ordered Ga0.4Al0.6N (R3m) (-2.4% biaxial strain parallel to (0001)) was studied in PBEsol, where its minimum optical phonon frequency ω_min at the Γ point (imaginary modes negative) equals 92.28 cm^-1, its orientation-averaged phonon thermal conductivity at 300 K equals 142.3 W/m·K, its κ_lat ⊥ c at 300 K equals 173.2 W/m·K and its κ_l,avg (300 K, no isotope scattering) equals 153.1 W/m·K.

Within HSE06, In2ScRbCl6 (R3) is found to have a heat of formation of -1.72 eV atom⁻¹.